{"compound": "orthorhombic CaTa2O6", "space_group": "Pmc2_1", "system": "compare: structure", "method": "LDA against the same structure", "energy in LDA above the lower structure in its try's report [meV per atom]": 25}
{"compound": "orthorhombic Pb2TiReO6", "space_group": "Imma", "method": "r2SCAN+U", "density [g/cm³]": 8.92}
{"compound": "LiVSiO5", "space_group": "C2", "method": "r2SCAN+U", "density [g/cm³]": 2.92}
{"compound": "tetragonal NiICl", "space_group": "I4/m", "method": "r2SCAN+rVV10", "net moment [μB per atom]": 0.00}
{"compound": "tetragonal LiFeF4", "space_group": "I4_1md", "method": "r2SCAN+U", "largest altermagnetic splitting [eV]": 0.27, "mean altermagnetic splitting [eV]": 0.057}
{"compound": "orthorhombic Co3SeS5", "space_group": "Pmn2_1", "method": "DFT-r2SCAN", "largest atomic moment [μB]": 1.08, "magnetisation [T]": 0.26, "size of the spin polarisation at Fermi level [%]": 100, "lead of parallel spins over the best other order [meV per magnetic atom]": 40}
{"compound": "orthorhombic LaLuS3", "space_group": "Pnma", "method": "DFT-PBE", "net moment [μB per atom]": 0.00}
{"compound": "rhombohedral Li2Lu3P4", "space_group": "R-3m", "method": "r2SCAN+rVV10", "volume [Å³ per atom]": 19.2}